DFT results

Calculations on LiSc$_2$Al (Fm-3m) with isotropic Eliashberg theory in r2SCAN yield an isotropic Eliashberg T$_c$ (r2SCAN) of 0.0 K.